Simulation summary

## rhombohedral ordered KBr₀.₅Cl₀.₅ [No. 166]
r²SCAN+rVV10 results
electron effective mass m*: 0.42 m0

## AuInTe2 [P-1]
r²SCAN+rVV10 results
electron effective mass m*: 0.22 m0

## Li2EuGeSe2S2 [C2]
DFT (r2SCAN) results
electron effective mass m*: 0.48 m0

## orthorhombic Na₂GaF₅ [No. 63]
DFT (r2SCAN) results
electron effective mass m*: 0.61 m0

## orthorhombic SrPb₂S₃ [No. 71]
r²SCAN+rVV10 results
electron effective mass m*: 0.34 m0

## orthorhombic GdSeBr [No. 59]
r²SCAN+rVV10 results
electron effective mass m*: 5.50 m0

## Hg2CdF8 [P-1]
r²SCAN+rVV10 results
electron effective mass m*: 3.90 m0

## KTP-type RbSnO(AsO₄)
DFT (r2SCAN) results
electron effective mass m*: 0.40 m0

## monoclinic Sr₂ZnMoO₆ [No. 14]
DFT (r2SCAN) results
electron effective mass m*: 2.20 m0

## LiCa3SbO6 [R-3c]
DFT (r2SCAN) results
electron effective mass m*: 0.47 m0

## tetragonal CuInSiSe₄ [No. 82]
r²SCAN+rVV10 results
electron effective mass m*: 0.21 m0

## Li2CoAlO4 [C2/m]
r²SCAN+U results
electron effective mass m*: 2.00 m0

## C12H12NO2P [P21]
r²SCAN+rVV10 results
electron effective mass m*: 6.70 m0

## tetragonal Ag₂PtF₆ [No. 136]
DFT (r2SCAN) results
electron effective mass m*: 1.40 m0

## SrCd2MnF8 [I-4]
r²SCAN+U results
electron effective mass m*: 0.49 m0

## NaAcF4 [P4/mmm]
DFT (r2SCAN) results
electron effective mass m*: 0.53 m0

## monoclinic KTl₂UCl₈ [No. 10]
r²SCAN+rVV10 results
electron effective mass m*: 20.00 m0

## double perovskite NiMnIn₂O₆
r²SCAN+U results
electron effective mass m*: 1.60 m0

## CaCu3Fe2Sb2O12 [Pn-3]
r²SCAN+U results
electron effective mass m*: 17.00 m0

## C7H7NO6Sr [P-1]
r²SCAN+rVV10 results
electron effective mass m*: 6.20 m0

## LaCuTa2O7Cl [P4/mmm]
DFT (r2SCAN) results
electron effective mass m*: 3.30 m0

## monoclinic Cs₂Na₂B₁₀O₁₇ [No. 15]
DFT (r2SCAN) results
electron effective mass m*: 0.64 m0

## triclinic C₁₃H₁₉F₂NO₅ [No. 2]
r²SCAN+rVV10 results
electron effective mass m*: 4.60 m0

## NaVMo2O8 [C2/m]
r²SCAN+U results
electron effective mass m*: 5.30 m0